Simulation summary

- BN (P63/mmc), layered hexagonal structure, in tension along [2-1-10], other stresses relaxed: r²SCAN+rVV10 ε_trans (⊥ load, ⊥ [0001]) at ε_axial = +15% -2.6 %, ε_trans (⊥ load, ⊥ [0001]) at ε_axial = +17.5% -3.0 %, ε_trans (⊥ load, ⊥ [0001]) at ε_axial = +18.8% -3.1 %, ε_trans (⊥ load, ⊥ [0001]) at ε_axial = +20% -3.2 %, ε_trans (⊥ load, ⊥ [0001]) at ε_axial = +22.5% -3.5 %
- AlN (P6₃mc), ordered alloy with C substituting for 1 of 8 Al atoms, wurtzite, neutral Al₇CN₈ cell (Cm), pulled along [0001] with lateral and shear stresses relaxed to zero: r2SCAN meta-GGA (remark: the cell distorts with no load, and only one orientation of that was followed) ε_trans (⊥ load, ⊥ [-12-10]) at ε_axial = +1% -0.2 %, ε_trans (⊥ load, ⊥ [-12-10]) at ε_axial = +2.5% -0.6 %, ε_trans (⊥ load, ⊥ [-12-10]) at ε_axial = +5% -1.0 %, ε_trans (⊥ load, ⊥ [-12-10]) at ε_axial = +7.5% -1.4 %, ε_trans (⊥ load, ⊥ [-12-10]) at ε_axial = +10% -1.7 %, ε_trans (⊥ load, ⊥ [-12-10]) at ε_axial = +12.5% -1.8 %